First-principles data

Task: estimate the RPBE result for tin diffusing through bulk molybdenum (remark: the same calculation in r2SCAN missed its lab check).
Answer: activation energy for migration of the Sn–vacancy pair on Mo sites 1.58 eV